| crystal | space group | case | method | remark | theoretical band-gap energy [eV] |
|---|---|---|---|---|---|
| MnCo2Ru3 intermetallic | #38 | - | r²SCAN | - | 0.00 |
| Sr2CN2F2 | #164 | (11-20) facet, 6.0 Å film | GW (G0W0 from r2SCAN) | doubtful | 5.19 |
| MoAl2Cu3 intermetallic | #5 | - | HISS | - | 0.00 |
| Al4Mg4CaSrN8 | #1 | - | HSE06 | - | 3.59 |
| BiMnS2Br | #12 | (100) facet, 12.5 Å film | HISS | not the ground state | 1.71 |
| barium scandium gold sulfide (BaScAuS3) | #63 | - | HISS | - | 2.37 |
| Ba5Sr4Mg | P4/mmm | (101) surface, 8.6 Å film | BEEF-vdW | - | 0.00 |
| Ba2Au3 intermetallic | #166 | - | PBEsol+D3 | - | 0.00 |
| ruthenium silicide (Ru2Si) | #12 | - | HSE06 | - | 0.00 |
| TiCo2Ge | Fm-3m | - | HSE06 | - | 0.00 |
| Mn4Fe2PtNi3 | P4mm | (110) surface, 6.0 Å film | HISS | - | 0.00 |
| In2Al2NAs3 | Pmm2 | - | TM | - | 0.00 |